DFT results

- an O vacancy with added S near the interface of amorphous Al2O3 on amorphous InGaZn4O7, 0.1 Å into the amorphous Al2O3 from interface 1: HISS (remark: one site in one model; shallow levels aren't counted; the defect moves or rebonds away from this site; includes a wider rearrangement of the stack; a more oxidized form may be more stable; a charge that is stable in HSE06 wasn't tried in r2SCAN; its depth differs with its charge) equilibrium charge state for E$_F$ = E$_{VBM}$ of a-InGaZn$_4$O$_7$ 6 e